DFT results

* a Ge dangling bond (backed by three Ge) near the interface of GeO2 on Ge(001), 0.9 Å into the Ge from interface 1, total charge 0, reaction: Ge• + H2O → Ge-OH + H: LC-ωPBE (remark: one path at one site in one model; the bonds that change differ from those named; the released atom ends up bonded, not free; an end point may not be fully relaxed; may include a change elsewhere in the stack; more than one step, with one saddle converged; not checked against measurements) transition-state energy relative to the isolated neutral dangling bond and gas-phase H2O 1.88 eV
* near-interface Si dangling bond with three O neighbours in SiO2/Si(001) (model 2), 2.6 Å into the amorphous SiO2 from interface 1, total charge 0, reaction: Si• + H2O → Si-OH + H: r2SCAN+rVV10 (remark: one path at one site in one model; the bonds that change differ from those named; not checked against measurements) transition-state energy relative to the isolated neutral dangling bond and gas-phase H2O -0.05 eV